In3GaAlSb5 in Pm; r2SCAN+D3(BJ) (remark: doubtful: it includes the strain energy of another functional's geometry); Ga4AlSb5–In4AlSb5 mixing energy (Cm endmembers as reference) 7.707 meV/atom